When interstitial H (charge +1; 0.5 Å into the amorphous HfO2 from the interface; nearest its centre are H at 0.0 Å, O at 1.0 Å and O at 2.2 Å) in a stack of a-HfO2 on a-InGaZnO4 is calculated with PBEsol on HSE06 geometries (remark: atoms' shifts narrowly missed their lab check; one small model of the interface), the initial-state O 1s binding-energy shift caused by the defect (one atom 1.0 Å from the defect's centre) is 1.52 eV, the initial-state O 1s binding-energy shift caused by the defect (one atom 2.2 Å from the defect's centre) is 0.25 eV, the initial-state Hf 4f binding-energy shift caused by the defect (one atom 2.6 Å from the defect's centre) is 0.23 eV, the initial-state Ga 2p binding-energy shift caused by the defect (one atom 2.6 Å from the defect's centre) is 0.55 eV, the initial-state O 1s binding-energy shift caused by the defect (one atom 2.8 Å from the defect's centre) is 0.19 eV and the initial-state In 3d binding-energy shift caused by the defect (one atom 2.8 Å from the defect's centre) is 0.33 eV.
We ran r²SCAN+rVV10 on Al-doped rutile TiO2 with 2 Al replacing Ti and 1 O vacancy per 16 formula units ((100) epilayer, +2% biaxial strain, most stable atomic arrangement identified, sp. gr. P1, crystallographic axes of ideal rutile) (remark: not checked against measurements; the rutile cell can't hold a distortion that may lower it; undoped rutile TiO2 comes out much too soft; includes local shifts around the defects) and found that its mean polar displacement of Ti along a is 0.036 Å, its mean polar displacement of Ti along b is 0.039 Å and its mean polar displacement of Ti along c is 0.059 Å.
When Ir4/Ru(0001) (lowest total energy among the structures sampled, no cluster-surface reaction) is calculated with r²SCAN+rVV10 (remark: this method missed its lab check; a larger cell may hold a lower, longer shape), the binding energy per atom against isolated adatoms (positive if bound) is 0.45 eV, the energy to detach one atom as an isolated adatom is 0.70 eV, the energy per atom relative to the bulk metal is 0.99 eV, the binding energy per atom against free atoms (positive if bound) is 6.58 eV and the energy to split into adsorbed clusters of 2 and 2 atoms is 0.98 eV.
When cleavage of the C2H4–H bond in gas-phase C2H5 (parent molecule: ethyl radical) is calculated with ωB97M-V//ωB97X-D3(BJ) (remark: not checked against measurements), the bond dissociation energy at 0 K is 1.53 eV.
When the gas-phase dissociative ionization e⁻ + 4-FC6H4NH2 → C6H5FN (SMILES [NH]c1ccc(F)cc1) + H⁺ + 2 e⁻ (parent molecule: 4-fluoroaniline) is calculated with r²SCAN-D4//ωB97X-D3(BJ), the thermochemical threshold energy at 0 K is 17.24 eV.
We ran r²SCAN+rVV10 + transition-state theory with a kT/h prefactor on Ge dangling-bond defect of the Ge_2O≡Ge type near the interface of GeO2 on Ge(001) (0.9 Å into the Ge from interface 1, total charge 0, reaction: Ge-H + H′2 → Ge-H′ + HH′) (remark: one path at one site in one model; an end point may not be fully relaxed; more than one step, with one saddle converged; not checked against measurements) and found that its log10 of the zero-point-corrected forward rate per second (at 125 °C) is -17.6 and its log10 of the zero-point-corrected forward rate per second (at 400 °C) is -4.9.
When a freestanding (111)-oriented HfO2 thin film 2 cation layers thick, cut from the ferroelectric orthorhombic Pca2_1 phase (polar c axis, F⁻ adsorption on the positive face and F-for-O substitution on the negative face, 1 of each per 45 Å² surface cell) is calculated with r²SCAN+rVV10 (remark: not checked against measurements), the mean bond length of O bound to 4 cations (at the polarization's negative face) is 2.18 Å and the mean Bader charge of O bound to 4 cations (at the polarization's negative face) is -1.32 e.
When the gas-phase dissociative electron attachment e⁻ + BH3(NCMe) → BH2(NCMe) + H⁻ (NCMe: acetonitrile) is calculated with B2GP-PLYP-D3(BJ)//ωB97X-D3(BJ) (remark: not checked against measurements), the thermochemical threshold energy at 0 K is 2.66 eV.
We ran one-shot HSE06 on r²SCAN+rVV10 orbitals and geometries on a free-standing θ-Al2O3(001) slab (C2/m) with 8 cation layers (11.8 x 2.9 x 5.6 Å reference cell for hkl, uncovered surfaces) (remark: this method missed its lab check; the k-mesh can miss a band edge) and found that its ionisation energy (from the bulk band edge, mean of both faces) is 11.01 eV.
When an O atom (in C9H17HfN2O3; bonded to O and C; accepting an H bond from O) of the adsorbed product of the step O-Hf(C5H5)(NMe2)2* + O3 → O-Hf(C5H5)(NMe2)(NMeCH2-OOOH)* (earlier: HfCp(NMe2)3 binds at O-H and loses NMe2 as HNMe2) on α-cristobalite SiO2(101) surface with 4.9 single silanol groups per nm² (0.61 nm⁻² coverage) is calculated with r²SCAN on r²SCAN+rVV10 geometries (remark: the product may have lower forms; less sure, as electrons probably drifted into a level that the hole pulls down), the Bader charge of O (with the core hole, counting its charge) is -0.32 e and the adsorbate's gain of Bader electrons with the core hole (which overstates the charge transfer) is 0.10.
We ran r²SCAN on an O atom (neighbours Ga at 1.78 Å (which has 4 O), Ga at 1.88 Å (5 O), Zn at 2.01 Å (4 O); 2.55 Å from the defect) at an O vacancy holding one H (charge -1; as H on metal; the missing O was bonded to 1 Ga and 2 Zn; nearest metals Zn at 1.6 Å, Ga at 1.7 Å, Zn at 2.1 Å, Zn at 2.8 Å and Zn at 3.7 Å) in underdense amorphous InGaZnO4 of density 5.24 g/cm³ (remark: not checked against measurements; a learned potential made the glass; it may ionize in a larger cell; metals trap two of the electrons, and in HSE06 such forms are almost never as stable as charge +1; without the cell's charged background, about 0.2 eV higher per unit of positive charge; with the core hole its sign may differ) and found that its initial-state O 1s binding-energy shift (relative to its element's mean in the defect-free film) is -1.15 eV and its initial-state O 1s binding-energy shift (relative to the same atom without the defect) is -0.77 eV.
We ran RPBE on an adsorbed silver cluster of 3 atoms on the clean Ta-terminated θ-TaN(0001) surface (lowest total energy among the structures sampled, no cluster-surface reaction) (remark: the same calculation in r2SCAN+rVV10 missed its lab check) and found that its binding energy per atom against isolated adatoms (positive if bound) is -0.04 eV, its energy to detach one atom as an isolated adatom is -0.06 eV, its energy per atom relative to the bulk metal is -0.53 eV and its binding energy per atom against free atoms (positive if bound) is 2.55 eV.